Simulation summary

According to r2SCAN+U and HSE06, MnAl2TeO8 (Cmmm) has a wavenumber of the most intense infrared band of 503 cm-1, a highest infrared intensity among the vibrational modes of 3374 km/mol, a total integrated IR intensity of 11681 km/mol and an ωLO,max of 875 cm-1.
According to DFT (r2SCAN), ordered Ga0.2Al0.8P (Imm2) (remark: signs depend on the cell's orientation) has an optical-phonon contribution to the Pockels tensor element r13 of 0.45 pm/V, an optical-phonon contribution to the Pockels tensor element r51 of 0.50 pm/V, an optical-phonon contribution to the Pockels tensor element r42 of -0.49 pm/V, an optical-phonon contribution to the Pockels tensor element r23 of -0.49 pm/V and an optical-phonon contribution to the Pockels tensor element r33 of -0.01 pm/V.